Simulation summary

HSE06 gives B1 PbSe a computed band gap of 0.81 eV. Experiment gives PbSe (Fm-3m) a band gap of 0.26 eV (rocksalt, direct).